Q: What does PBEsol+U give for BaZnOS (barium zinc oxysulfide) (Cmcm, No. 63) (uniaxial strain ∥ [100]: -1%)?
A: The strain energy per atom is 0.629 meV/atom and the tension-positive uniaxial stress is -1.074 GPa.

Q: What does SevenNet-0 (machine-learned potential) give for Hf2Zr5N7 (R-3m) (-2.25% biaxial strain in the (0001) plane)?
A: The strain energy per atom is 13.29 meV/atom and the half-trace of the in-plane stress tensor (compression negative) is -8.000 GPa.

Q: What does GFN1-xTB (tight binding) give for InN (F-43m) (-3% biaxial strain in the (001) plane)?
A: The strain energy per atom is 10.54 meV/atom and the half-trace of the in-plane stress tensor (compression negative) is -3.264 GPa.

Q: What does PET-OMat-S (machine-learned potential) give for K2Ge2Se5 (P21/m) (+2.25% shear strain between [001] and [010]) (remark: doubtful)?
A: The strain energy per atom is 0.116 meV/atom and the shear component of the stress tensor is 0.059 GPa.